* monoclinic Sc₃CuSn₃ in C2/m: r2SCAN ΔHf -0.57 eV per atom
* trigonal Mg₇Mn₅O₁₂ in P3m1: r²SCAN+U ΔHf -2.58 eV per atom
* cubic AuZnGe in F-43m: r2SCAN ΔHf -0.06 eV per atom
* tetragonal DyFe₂PaO₈ in I-4m2: r²SCAN+U ΔHf -2.58 eV per atom
* tetragonal Sc₃AgN in I4/mcm: r2SCAN ΔHf -1.02 eV per atom
* monoclinic BaSr₂BiO₆ in P2₁/c: r2SCAN ΔHf -2.14 eV per atom
* orthorhombic LaAu₃Al₂ in Cmmm: r2SCAN ΔHf -0.71 eV per atom
* Ba2Au5Ga4 in Fmmm: r2SCAN ΔHf -0.54 eV per atom
* Cu4Au5 in I4/mmm: r2SCAN ΔHf -0.03 eV per atom
* monoclinic ordered Sr₀.₇₅Ca₀.₂₅I₀.₅Br₁.₅ in C2/m: r²SCAN+rVV10 ΔHf -2.22 eV per atom
* GaS in Pnnm: r2SCAN ΔHf -0.71 eV per atom [experiment: GaS (P63/mmc): formation enthalpy = -46.4 kcal/mol (298 K, combustion calorimetry)]
* triclinic FrAmW₂O₈ in P-1: r²SCAN+U ΔHf -2.53 eV per atom
* PbGd2Si2S8 in Cc: r2SCAN ΔHf -1.40 eV per atom
* orthorhombic Nb₅Au in Cmmm: r2SCAN ΔHf -0.07 eV per atom
* tetragonal Sc₄HfAl₅ in P4/mmm: r2SCAN ΔHf -0.46 eV per atom
* ZrPd6Cu in P4/mmm: r2SCAN ΔHf -0.47 eV per atom
* MnAuSe4 in P2/m: r2SCAN ΔHf -0.35 eV per atom
* Pd2AuSb in Fm-3m: r2SCAN ΔHf -0.27 eV per atom
* rhombohedral Tl₄Ce₃MnS₈ in R-3m: r²SCAN+rVV10 ΔHf -1.43 eV per atom
* monoclinic Cs₂Ag₂UTe₄ in C2/m: r²SCAN+rVV10 ΔHf -0.94 eV per atom
* monoclinic Na₂SrThS₄ in P2/m: r²SCAN+rVV10 ΔHf -2.03 eV per atom
* orthorhombic NiPd₅Al₆ in Immm: r2SCAN ΔHf -0.84 eV per atom
* Y3BiO6 in Cmc21: r2SCAN ΔHf -3.14 eV per atom
* monoclinic Sr₅CaSe₆ in C2/m: r²SCAN+rVV10 ΔHf -2.37 eV per atom
* orthorhombic RbPb₂PuCl₈ in Pmmm: r²SCAN+rVV10 ΔHf -1.92 eV per atom
* cubic Fr₂RbSbBr₆ in Fm-3m: r²SCAN+rVV10 ΔHf -1.47 eV per atom
* Zn2InAl in R-3m: r2SCAN ΔHf 0.12 eV per atom
* tetragonal La₂Cd₂SbPO₂ in P4mm: r2SCAN ΔHf -1.94 eV per atom
* Rb5P2Br2 in Cmce: r²SCAN+rVV10 ΔHf -1.13 eV per atom
* triclinic Rb₆CuSi₂O₈ in P-1: r2SCAN ΔHf -2.15 eV per atom
* monoclinic RbAuBrCl₂ in C2/m: r²SCAN+rVV10 ΔHf -1.15 eV per atom
* cubic Pd₇Sn in Fm-3m: r2SCAN ΔHf -0.26 eV per atom